At the DFT-r2SCAN level, the (11$\bar{2}$6) facet of MnAl$_{5}$ (R$\bar{3}$c) shows a vacuum work function of 4.18 eV.